one Si atom replacing C in the vicinity of the SiO₂/4H-SiC(11̄00) interface, 0.2 Å from interface 2 in a-SiO₂, coordinated by 1 O and 3 Si by HSE (remark: one site in one model) → net spin moment of the cell at charge 0 0.00 μB, minimum bond length at the Si atom (Si–O bond), charge state 0 1.655 angstrom, IAO charge of the Si atom, charge state 0 0.36 e
O vacancy–Al complex (2 Al in place of 2 neighbouring Hf) near the interface between monoclinic HfO₂(001) and amorphous SiO₂, 0.2 Å from interface 1 in m-HfO₂ by HSE (remark: one site in one model) → net spin moment of the cell at charge -1 1 μB, highest Hirshfeld atomic spin density, on Si, q = -1 0.63 μB
defect complex of an oxygen vacancy and an added sulfur atom near the a-SiO₂/a-InGaZnO₄ heterointerface, 0.3 Å into the a-SiO₂ from interface 1 by HSE (remark: one site in one model; the passivant doesn't stay bonded at the defect; its depth differs with its charge) → net spin moment of the cell at charge +6 0.00 μB, minimum bond length at the S atom (S–O bond), charge state +6 1.497 angstrom, IAO charge of the S atom, charge state +6 1.71 e
regular As-As bond with 2 added F atoms near the Al₂O₃/As-terminated In₀.₅Ga₀.₅As(001) interface, in the In₀.₅Ga₀.₅As, 1.2 Å away from interface 1 with Al₂O₃, top (001) face, arsenic termination by HSE (remark: one site in one model; the passivant doesn't stay bonded at the defect; the defect moves or rebonds away from this site) → net spin moment of the cell at charge -1 1 μB, highest Hirshfeld atomic spin density, on As, q = -1 0.39 μB